Computed values

With HSE06 with spin–orbit coupling, we obtain for conduction-band electrons in HfBe5 [P6/mmm] a Seebeck coefficient at 600 K (doping 1e+18 per cm³) of 16 μV/K, a Seebeck coefficient at 600 K (doping 1e+19 per cm³) of 16 μV/K, a Seebeck coefficient at 600 K (doping 1e+20 per cm³) of 16 μV/K and a Seebeck coefficient at 600 K (doping 1e+21 per cm³) of 13 μV/K.
With HSE06 with spin–orbit coupling, we obtain for conduction-band electrons in KCuS [Pnma] a Seebeck coefficient at 600 K (doping 1e+18 per cm³) of -550 μV/K, a Seebeck coefficient at 600 K (doping 1e+19 per cm³) of -353 μV/K, a Seebeck coefficient at 600 K (doping 1e+20 per cm³) of -173 μV/K and a Seebeck coefficient at 600 K (doping 1e+21 per cm³) of -64 μV/K.
Calculations on hole transport in Sn2O(CN2) [Pccn] with r2SCAN with spin–orbit coupling yield a Seebeck coefficient at 600 K (doping 1e+18 per cm³) of 532 μV/K, a Seebeck coefficient at 600 K (doping 1e+19 per cm³) of 336 μV/K, a Seebeck coefficient at 600 K (doping 1e+20 per cm³) of 156 μV/K and a Seebeck coefficient at 600 K (doping 1e+21 per cm³) of 47 μV/K.
With r2SCAN with spin–orbit coupling, we obtain for holes in Y4Al2O9 [P21/c] (remark: The holes are so heavy that they may hop rather than move in bands, which the calculation assumes) a Seebeck coefficient at 600 K (doping 1e+18 per cm³) of 830 μV/K, a Seebeck coefficient at 600 K (doping 1e+19 per cm³) of 632 μV/K, a Seebeck coefficient at 600 K (doping 1e+20 per cm³) of 434 μV/K and a Seebeck coefficient at 600 K (doping 1e+21 per cm³) of 234 μV/K.
Calculations on conduction-band electrons in alpha-Mg3Bi2 [P-3m1] with r2SCAN with spin–orbit coupling (remark: The undoped crystal's own electrons and holes change the coefficient by 10 μV/K or more up to 10²⁰ per cm³ at 300 K, up to 10²⁰ at 600 K and up to 10²⁰ at 900 K, and the second set's often at heavier doping and lower temperature too. Those values hang on the overlap, and on giving electrons and holes the same relaxation time. r2SCAN can close a real gap. HSE06 gives these bands no gap) yield a Seebeck coefficient at 600 K (doping 1e+18 per cm³) of -77 μV/K, a Seebeck coefficient at 600 K (doping 1e+19 per cm³) of -79 μV/K, a Seebeck coefficient at 600 K (doping 1e+20 per cm³) of -92 μV/K and a Seebeck coefficient at 600 K (doping 1e+21 per cm³) of -60 μV/K.
With HSE06 with spin–orbit coupling, we obtain for conduction-band electrons in Cu3AsO4 [P-43m] a Seebeck coefficient at 600 K (doping 1e+18 per cm³) of -248 μV/K, a Seebeck coefficient at 600 K (doping 1e+19 per cm³) of -237 μV/K and a Seebeck coefficient at 600 K (doping 1e+20 per cm³) of -96 μV/K.
With r2SCAN with spin–orbit coupling, we obtain for hole transport in CsS3 [P-1] a Seebeck coefficient at 600 K (doping 1e+18 per cm³) of 689 μV/K, a Seebeck coefficient at 600 K (doping 1e+19 per cm³) of 490 μV/K, a Seebeck coefficient at 600 K (doping 1e+20 per cm³) of 292 μV/K and a Seebeck coefficient at 600 K (doping 1e+21 per cm³) of 96 μV/K.
With r2SCAN with spin–orbit coupling, we obtain for hole transport in SrBiF7 [P2_1/m] (remark: The holes are so heavy that they may hop rather than move in bands, which the calculation assumes) a Seebeck coefficient at 600 K (doping 1e+18 per cm³) of 813 μV/K, a Seebeck coefficient at 600 K (doping 1e+19 per cm³) of 615 μV/K, a Seebeck coefficient at 600 K (doping 1e+20 per cm³) of 417 μV/K and a Seebeck coefficient at 600 K (doping 1e+21 per cm³) of 227 μV/K.
Calculations on conduction-band electrons in NaLaMgTeO6 [P2_1/m] with HSE06 with spin–orbit coupling yield a Seebeck coefficient at 600 K (doping 1e+18 per cm³) of -493 μV/K, a Seebeck coefficient at 600 K (doping 1e+19 per cm³) of -298 μV/K and a Seebeck coefficient at 600 K (doping 1e+20 per cm³) of -124 μV/K.
Calculations on conduction-band electrons in LaAgSnTe3 [P2_1/m] with r2SCAN with spin–orbit coupling (remark: The undoped crystal's own electrons and holes change the coefficient by 10 μV/K or more up to 10¹⁸ per cm³ at 900 K, and the second set's often at heavier doping and lower temperature too. Those values hang on the gap, and on giving electrons and holes the same relaxation time. r2SCAN usually makes a gap too narrow. HSE06 gives these bands a gap of 1.10 eV) yield a Seebeck coefficient at 600 K (doping 1e+18 per cm³) of -626 μV/K, a Seebeck coefficient at 600 K (doping 1e+19 per cm³) of -429 μV/K, a Seebeck coefficient at 600 K (doping 1e+20 per cm³) of -240 μV/K and a Seebeck coefficient at 600 K (doping 1e+21 per cm³) of -79 μV/K.
Calculations on hole transport in monoclinic LaTaO4 [P2_1/c] with r2SCAN with spin–orbit coupling yield a Seebeck coefficient at 600 K (doping 1e+18 per cm³) of 808 μV/K, a Seebeck coefficient at 600 K (doping 1e+19 per cm³) of 610 μV/K, a Seebeck coefficient at 600 K (doping 1e+20 per cm³) of 412 μV/K and a Seebeck coefficient at 600 K (doping 1e+21 per cm³) of 223 μV/K.
With r2SCAN with spin–orbit coupling, we obtain for hole transport in DyAs [Fm-3m] (remark: The undoped crystal's own electrons and holes change the coefficient by 10 μV/K or more up to 10²⁰ per cm³ at 300 K, up to 10²¹ at 600 K and up to 10²¹ at 900 K, and the second set's often at heavier doping and lower temperature too. Those values, of which some even have their sign reversed, hang on the overlap, and on giving electrons and holes the same relaxation time. r2SCAN can close a real gap. In the DFT code and without spin-orbit coupling, HSE06 gives these bands no gap) a Seebeck coefficient at 600 K (doping 1e+18 per cm³) of -14 μV/K, a Seebeck coefficient at 600 K (doping 1e+19 per cm³) of -14 μV/K, a Seebeck coefficient at 600 K (doping 1e+20 per cm³) of -11 μV/K and a Seebeck coefficient at 600 K (doping 1e+21 per cm³) of 21 μV/K.
With HSE06 with spin–orbit coupling, we obtain for hole transport in TiO(SO4) [Pnma] a Seebeck coefficient at 600 K (doping 1e+18 per cm³) of 734 μV/K, a Seebeck coefficient at 600 K (doping 1e+19 per cm³) of 536 μV/K, a Seebeck coefficient at 600 K (doping 1e+20 per cm³) of 337 μV/K and a Seebeck coefficient at 600 K (doping 1e+21 per cm³) of 134 μV/K.
Calculations on hole transport in ZnSnAsP [Cc] with r2SCAN with spin–orbit coupling (remark: The undoped crystal's own electrons and holes change the coefficient by 10 μV/K or more up to 10¹⁸ per cm³ at 900 K, and the second set's often at heavier doping and lower temperature too. Those values hang on the gap, and on giving electrons and holes the same relaxation time. r2SCAN usually makes a gap too narrow. HSE06 gives these bands a gap of 1.14 eV) yield a Seebeck coefficient at 600 K (doping 1e+18 per cm³) of 565 μV/K, a Seebeck coefficient at 600 K (doping 1e+19 per cm³) of 371 μV/K, a Seebeck coefficient at 600 K (doping 1e+20 per cm³) of 200 μV/K and a Seebeck coefficient at 600 K (doping 1e+21 per cm³) of 80 μV/K.
Calculations on hole transport in Cd(BH4)2 [P4_2nm] with r2SCAN with spin–orbit coupling yield a Seebeck coefficient at 600 K (doping 1e+18 per cm³) of 793 μV/K, a Seebeck coefficient at 600 K (doping 1e+19 per cm³) of 595 μV/K, a Seebeck coefficient at 600 K (doping 1e+20 per cm³) of 398 μV/K and a Seebeck coefficient at 600 K (doping 1e+21 per cm³) of 214 μV/K.
With HSE06 with spin–orbit coupling, we obtain for conduction-band electrons in spinel CdIn2O4 [Fd-3m] a Seebeck coefficient at 600 K (doping 1e+18 per cm³) of -393 μV/K, a Seebeck coefficient at 600 K (doping 1e+19 per cm³) of -204 μV/K and a Seebeck coefficient at 600 K (doping 1e+20 per cm³) of -66 μV/K.
Calculations on hole transport in KSbB2O6 [Cc] with r2SCAN with spin–orbit coupling (remark: The holes are so heavy that they may hop rather than move in bands, which the calculation assumes) yield a Seebeck coefficient at 600 K (doping 1e+18 per cm³) of 768 μV/K, a Seebeck coefficient at 600 K (doping 1e+19 per cm³) of 569 μV/K, a Seebeck coefficient at 600 K (doping 1e+20 per cm³) of 371 μV/K and a Seebeck coefficient at 600 K (doping 1e+21 per cm³) of 172 μV/K.
With HSE06 with spin–orbit coupling, we obtain for conduction-band electrons in SrWON2 [P1] a Seebeck coefficient at 600 K (doping 1e+18 per cm³) of -609 μV/K, a Seebeck coefficient at 600 K (doping 1e+19 per cm³) of -412 μV/K, a Seebeck coefficient at 600 K (doping 1e+20 per cm³) of -220 μV/K and a Seebeck coefficient at 600 K (doping 1e+21 per cm³) of -54 μV/K.
Calculations on holes in Y4TiO4Se4 [C2/m] with HSE06 with spin–orbit coupling yield a Seebeck coefficient at 600 K (doping 1e+18 per cm³) of 658 μV/K, a Seebeck coefficient at 600 K (doping 1e+19 per cm³) of 461 μV/K, a Seebeck coefficient at 600 K (doping 1e+20 per cm³) of 269 μV/K and a Seebeck coefficient at 600 K (doping 1e+21 per cm³) of 119 μV/K.
With r2SCAN with spin–orbit coupling, we obtain for holes in CaZnF4 [I41/a] (remark: The holes are so heavy that they may hop rather than move in bands, which the calculation assumes) a Seebeck coefficient at 600 K (doping 1e+18 per cm³) of 884 μV/K, a Seebeck coefficient at 600 K (doping 1e+19 per cm³) of 685 μV/K, a Seebeck coefficient at 600 K (doping 1e+20 per cm³) of 487 μV/K and a Seebeck coefficient at 600 K (doping 1e+21 per cm³) of 286 μV/K.
With r2SCAN with spin–orbit coupling, we obtain for electrons in HgAsP [R3m] (remark: The undoped crystal's own electrons and holes change the coefficient by 10 μV/K or more up to 10¹⁸ per cm³ at 600 K and up to 10¹⁹ at 900 K, and the second set's often at heavier doping and lower temperature too. Those values hang on the gap, and on giving electrons and holes the same relaxation time. r2SCAN usually makes a gap too narrow. HSE06 gives these bands a gap of 0.70 eV) a Seebeck coefficient at 600 K (doping 1e+18 per cm³) of -435 μV/K, a Seebeck coefficient at 600 K (doping 1e+19 per cm³) of -380 μV/K, a Seebeck coefficient at 600 K (doping 1e+20 per cm³) of -201 μV/K and a Seebeck coefficient at 600 K (doping 1e+21 per cm³) of -72 μV/K.
Calculations on conduction-band electrons in Ti3Sn2O10 [Cmm2] with HSE06 with spin–orbit coupling yield a Seebeck coefficient at 600 K (doping 1e+18 per cm³) of -599 μV/K, a Seebeck coefficient at 600 K (doping 1e+19 per cm³) of -402 μV/K, a Seebeck coefficient at 600 K (doping 1e+20 per cm³) of -213 μV/K and a Seebeck coefficient at 600 K (doping 1e+21 per cm³) of -86 μV/K.
Calculations on hole transport in BaSrMgWO6 [F-43m] with HSE06 with spin–orbit coupling yield a Seebeck coefficient at 600 K (doping 1e+18 per cm³) of 814 μV/K, a Seebeck coefficient at 600 K (doping 1e+19 per cm³) of 615 μV/K, a Seebeck coefficient at 600 K (doping 1e+20 per cm³) of 417 μV/K and a Seebeck coefficient at 600 K (doping 1e+21 per cm³) of 222 μV/K.
With r2SCAN with spin–orbit coupling, we obtain for hole transport in BaGeTeO6 [P-31c] (remark: The holes are so heavy that they may hop rather than move in bands, which the calculation assumes) a Seebeck coefficient at 600 K (doping 1e+18 per cm³) of 834 μV/K, a Seebeck coefficient at 600 K (doping 1e+19 per cm³) of 636 μV/K, a Seebeck coefficient at 600 K (doping 1e+20 per cm³) of 437 μV/K and a Seebeck coefficient at 600 K (doping 1e+21 per cm³) of 239 μV/K.
With HSE06 with spin–orbit coupling, we obtain for hole transport in Ba2Cu2ZrS5 [C2/m] a Seebeck coefficient at 600 K (doping 1e+18 per cm³) of 619 μV/K, a Seebeck coefficient at 600 K (doping 1e+19 per cm³) of 423 μV/K, a Seebeck coefficient at 600 K (doping 1e+20 per cm³) of 243 μV/K and a Seebeck coefficient at 600 K (doping 1e+21 per cm³) of 100 μV/K.
With HSE06 with spin–orbit coupling, we obtain for conduction-band electrons in LiSrBS3 [Pnma] a Seebeck coefficient at 600 K (doping 1e+18 per cm³) of -616 μV/K, a Seebeck coefficient at 600 K (doping 1e+19 per cm³) of -419 μV/K, a Seebeck coefficient at 600 K (doping 1e+20 per cm³) of -231 μV/K and a Seebeck coefficient at 600 K (doping 1e+21 per cm³) of -94 μV/K.
Calculations on hole transport in Ba4ZrTi3O12 [R-3m] with r2SCAN with spin–orbit coupling yield a Seebeck coefficient at 600 K (doping 1e+18 per cm³) of 735 μV/K, a Seebeck coefficient at 600 K (doping 1e+19 per cm³) of 537 μV/K, a Seebeck coefficient at 600 K (doping 1e+20 per cm³) of 340 μV/K and a Seebeck coefficient at 600 K (doping 1e+21 per cm³) of 163 μV/K.
Calculations on conduction-band electrons in In2Se3 [Cc] with HSE06 with spin–orbit coupling yield a Seebeck coefficient at 600 K (doping 1e+18 per cm³) of -348 μV/K, a Seebeck coefficient at 600 K (doping 1e+19 per cm³) of -166 μV/K and a Seebeck coefficient at 600 K (doping 1e+20 per cm³) of -53 μV/K.
With HSE06 with spin–orbit coupling, we obtain for conduction-band electrons in ZrSnO4 [Cmmm] a Seebeck coefficient at 600 K (doping 1e+18 per cm³) of -466 μV/K, a Seebeck coefficient at 600 K (doping 1e+19 per cm³) of -271 μV/K and a Seebeck coefficient at 600 K (doping 1e+20 per cm³) of -106 μV/K.
With HSE06 with spin–orbit coupling, we obtain for conduction-band electrons in Ag2HgSiTeS3 [Cm] a Seebeck coefficient at 600 K (doping 1e+18 per cm³) of -386 μV/K, a Seebeck coefficient at 600 K (doping 1e+19 per cm³) of -199 μV/K and a Seebeck coefficient at 600 K (doping 1e+20 per cm³) of -79 μV/K.
Calculations on hole transport in Pb3SnTe4 [Pm-3m] with HSE06 with spin–orbit coupling yield a Seebeck coefficient at 600 K (doping 1e+18 per cm³) of -30 μV/K, a Seebeck coefficient at 600 K (doping 1e+19 per cm³) of 13 μV/K, a Seebeck coefficient at 600 K (doping 1e+20 per cm³) of 129 μV/K and a Seebeck coefficient at 600 K (doping 1e+21 per cm³) of 76 μV/K.
With HSE06 with spin–orbit coupling, we obtain for hole transport in Ba6Sc2W3O18 [R-3m] a Seebeck coefficient at 600 K (doping 1e+18 per cm³) of 837 μV/K, a Seebeck coefficient at 600 K (doping 1e+19 per cm³) of 638 μV/K, a Seebeck coefficient at 600 K (doping 1e+20 per cm³) of 440 μV/K and a Seebeck coefficient at 600 K (doping 1e+21 per cm³) of 242 μV/K.